DD-r²SCAN run on 4H-SiC [P63mc], Mg on Si's site next to Mg on Si's site, on the hexagonal site of Si and the quasi-cubic site of Si, net spin 2 μB at charge 0 and 3 μB at charge -1, in a metastable form at charge -1 (remark: the spin is unsure; may be a broken-symmetry spin state) finished: transition level above valence band (0/-1) = 0.90 eV, transition level below conduction band (0/-1) = 2.60 eV